Computed values

| Formula | System | Method | Remark | Result |
|---|---|---|---|---|
| gas-phase reaction Ni(CO)3(PEt3) → Ni(CO)3 + PEt3 | - | r²SCAN-D4//PBE0-D3(BJ) | this method missed its lab check | bond-breaking enthalpy at 298 K 169.2 kJ mol⁻¹ |
| gas-phase reaction RhCp(CO)(OH2) → RhCp(CO) + H2O | - | PBE0-D3(BJ) | not checked against measurements; a ground state's spin is unsure | bond-breaking enthalpy at 298 K 70.2 kJ mol⁻¹; ΔS_rxn at 298 K and 1 bar 136 J/(mol K) |
| polar orthorhombic (Pca21) Hf0.75Zr0.25O2 with uncompensated vacancies on 1.56% of the O sites | stress-free, one quasi-random Hf24Zr8O63 cell | DFT-LDA | not checked against measurements | calculated VBM–CBM gap (counting any defect levels) 1.4 eV |
| gas-phase dissociative electron attachment e⁻ + Ti(C5Me5)(OMe) → Ti(OMe)⁻ + C5Me5 | - | ωB97M-V//ωB97X-D3(BJ) | not checked against measurements | thermochemical threshold Eth(0 K) 3.55 eV |
| amorphous InGaZnO4 (cooled at 270 K/ps) | O atom (bonded to 2 In, 1 Ga and 1 Zn; 3.47 Å from the defect) at an O vacancy holding one H (charge +1; as H on metal; the missing O was bonded to 2 In and 2 Ga; nearest metals Ga at 1.9 Å, In at 2.2 Å, Ga at 2.6 Å, In at 2.8 Å and In at 3.5 Å) | LAK on r²SCAN geometries | such values missed their lab check; a learned potential made the glass | oxygen-17 quadrupolar coupling C_Q -2.62 MHz |
| gas-phase dissociative electron attachment e⁻ + SiH3(dmae) → SiH2(dmae)⁻ + H | dmae: 2-dimethylaminoethoxo | PBE0-D3(BJ)//ωB97X-D3(BJ) | not checked against measurements | thermochemical threshold Eth(0 K) 2.58 eV |
| WSi2 (C11b) (211) twin boundary with Si on W sites | interface area per antisite atom A = 0.85 nm² | RPBE | not checked against measurements | Rice-Wang Δ(2γ_int) per antisite atom, negative if embrittling, with the antisite atom at its most stable site on either fracture surface -2.13 eV |
| an isolated pair of neutral Cr and Co atoms | lowest electronic state found, classical scattering by the repulsive part of the potential, by centre-of-mass energy | scalar-relativistic r²SCAN | not checked against measurements | momentum-transfer cross section at 100 eV 2.90 Å²; momentum-transfer cross section at 300 eV 1.83 Å²; momentum-transfer cross section at 1000 eV 1.01 Å²; momentum-transfer cross section at 3000 eV 0.531 Å² |
| elementary step SiH2I2* → SiH2I* + I* on the Si termination of tetragonal MoSi2(112) at 12.1 nm⁻² O precoverage | in-plane cell area 1.24 nm² | RPBE//rev-vdW-DF2 | the surface itself rearranges; the layer has a lower arrangement that the search missed; the barrier may be too high, as the path starts above the reactants' lowest state; the layer rearranges into a higher form than its reference, and a lower one may exist; may include a further rebuilding of the surface | reverse barrier referenced to the products adsorbed separately 3.60 eV |
| interstitially incorporated Y in amorphous SiO2 | in the +3 charge state, mean over the most stable site of each cell | r²SCAN | this method missed its lab check; a learned potential made the glass | distance from Y to its nearest neighbor 2.23 Å |
| OH-terminated amorphous SiO2 (4.1 OH/nm²) | reaction O-H* + O-InMe2* → (O)2InMe* + CH4 (later ligand exchange; following O-H* + InMe3 → O-InMe2* + CH4; the grafted In is bonded to one O of the surface), A = 1.45 nm² per surface cell | HSE06-D3(BJ)//r²SCAN+rVV10 | not checked against measurements; one patch of a glass that a learned potential made | reaction energy to the separated products -0.04 eV; ΔE_rxn (adsorbed products, before desorption) 0.11 eV |
| an O vacancy near the interface of amorphous Al2O3 on amorphous InGa3Zn2O8 | 3.1 Å into the amorphous Al2O3 from interface 2, at a site bonded to 3 Al | HSE | one site in one model; a lower structure may be missing; this method missed its lab check | U_eff (q = +1) -0.95 eV |
| clean Ge(001)-2×1 at an in-plane strain of +1.5% | reaction BH3(g) → BH2* + H* (dissociative adsorption) at the two atoms of one dimer (bare Ge and bare Ge), A = 2.64 nm² per surface cell | rev-vdW-DF2//r²SCAN+rVV10 | not checked against measurements; other bonds change too | reaction energy ΔE, separated reactants → product -1.24 eV |
| OH-terminated a-WO3 (4.1 OH/nm²) as a model for tungsten native oxide | dicarbonyl(cyclopentadienyl)(ethyl)ruthenium adsorbed, A = 1.46 nm² per cell | transition-state theory on r²SCAN+rVV10 | not checked against measurements; one patch of a glass that a learned potential made | kB T² d ln k_des/dT for molecular desorption at 250 °C 0.70 eV; log10(A_des / s⁻¹) for molecular desorption at 250 °C 18.1; lg(k_des/s⁻¹), molecular desorption, T = 150 °C 9.8; lg(k_des/s⁻¹), molecular desorption, T = 250 °C 11.4; lg(k_des/s⁻¹), molecular desorption, T = 350 °C 12.5 |
| the aqueous reaction CH3C(O)OOH + Si(GeH3)2(OSiH3)2 → CH3COOH + Si(GeH3)(OGeH3)(OSiH3)2 | undissociated molecules at 1 mol/L in pure water, no explicit solvent | PBE0-D3(BJ)/SMD//B3LYP-D4 | checked against only a few measurements | reaction free energy at 25 °C -452.0 kJ mol⁻¹ |
| an isolated pair of neutral Al and W atoms | lowest electronic state found, relative to the separate atoms | scalar-relativistic Hartree-Fock | not checked against measurements; lacks spin-orbit coupling, which matters here | interatomic potential energy U(r) at r = 1.5 Å 16.91 eV; interatomic potential energy U(r) at r = 1.6 Å 11.69 eV; interatomic potential energy U(r) at r = 1.8 Å 5.476 eV; interatomic potential energy U(r) at r = 2 Å 2.330 eV; interatomic potential energy U(r) at r = 2.2 Å 0.774 eV; interatomic potential energy U(r) at r = 2.4 Å -0.015 eV |